Task: estimate the r2SCAN+rVV10 on r2SCAN geometries result for one impact of a neutral 75 eV Ar atom on uncovered W(110) substrate (normal incidence, aimed at a point 0.1 Å from the middle of the widest gap between the top atoms, trajectory passing 1.57 Å and 1.73 Å from two topmost W atoms, slab at 0 K) (remark: not checked against measurements; an atom ended towards the impact's periodic image; a longer run might end differently; one trajectory, not a mean).
Answer: energy of the relaxed post-impact slab and all outgoing species at rest, relative to the initial slab plus the isolated projectile 3.66 eV

Task: estimate the PBEsol on r2SCAN geometries result for one impact of a neutral 5 eV O atom on NH2/NH-terminated amorphous Si3N4 after structural rearrangement (incident along the normal, aimed at a point 0.1 Å from the highest Si atom, on a line that passes 0.60 Å from H 0.7 Å above the top and 0.66 Å from N at the top, slab at 0 K) (remark: not checked against measurements; a longer run might end differently; one trajectory, not a mean; a learned potential made the glass).
Answer: post-impact energy change, relaxed slab holding the O plus departed species at rest, referenced to the pristine slab plus free projectile -2.35 eV

Q: What does r2SCAN+rVV10 on r2SCAN geometries give for one impact of a neutral 15 eV Ar atom on adsorbate-free amorphous Al2O3 (perpendicular incidence, impact site 0.1 Å from the centre of the largest hollow among the top atoms, path missing O (1.6 Å below the top) by 0.60 Å and Al (1.7 Å below the top) by 1.78 Å, slab temperature 0 K) (remark: not checked against measurements; one trajectory, not a mean; a learned potential made the glass; too near zero to tell its sign)?
A: The energy of the relaxed post-impact slab and all outgoing species at rest, relative to the initial slab plus the isolated projectile is 0.02 eV.

Task: estimate the RPBE on r2SCAN geometries result for one impact of a neutral 75 eV Ar atom on fluorinated monoclinic HfO2(-111) surface with 18.3 F atoms per nm² (0° incidence (along the normal), aimed 0.1 Å from the top Hf atom, passing an F 1.8 Å above the top at 0.54 Å and an Hf at the top at 0.10 Å, slab temperature 0 K) (remark: not checked against measurements; one trajectory, not a mean).
Answer: energy of the relaxed post-impact slab and all outgoing species at rest, relative to the initial slab plus the isolated projectile 6.93 eV